Calculated properties

[r2SCAN meta-GGA] Ba2Ag4ZnIn3 (P-4m2): reflectivity at 450 nm = 62 %, reflectivity at 550 nm = 70 %, reflectivity at 633 nm = 67 %, reflectivity at 650 nm = 68 %
[r2SCAN meta-GGA] CaMg15In4 (P4/mmm): reflectivity at 450 nm = 84 %, reflectivity at 550 nm = 83 %, reflectivity at 633 nm = 84 %, reflectivity at 650 nm = 84 %
[r2SCAN meta-GGA] MgInGa2 (Cmcm): reflectivity at 450 nm = 81 %, reflectivity at 550 nm = 79 %, reflectivity at 633 nm = 76 %, reflectivity at 650 nm = 75 %
[r2SCAN meta-GGA] Ag8P (I4/mmm): reflectivity at 450 nm = 63 %, reflectivity at 550 nm = 66 %, reflectivity at 633 nm = 71 %, reflectivity at 650 nm = 72 %
[r²SCAN+U] CsNi2F6 (Fd-3m): reflectivity at 450 nm = 4 %, reflectivity at 550 nm = 3 %, reflectivity at 633 nm = 1 %, reflectivity at 650 nm = 1 %
[r2SCAN meta-GGA] MgNb5Ru6 (Immm): reflectivity at 450 nm = 60 %, reflectivity at 550 nm = 59 %, reflectivity at 633 nm = 58 %, reflectivity at 650 nm = 58 %
[r2SCAN meta-GGA] MgTa2Rh3 (P4/mmm): reflectivity at 450 nm = 51 %, reflectivity at 550 nm = 54 %, reflectivity at 633 nm = 56 %, reflectivity at 650 nm = 56 %
[r2SCAN meta-GGA] Hf3RhSi3 (Cmcm): reflectivity at 450 nm = 47 %, reflectivity at 550 nm = 48 %, reflectivity at 633 nm = 49 %, reflectivity at 650 nm = 49 %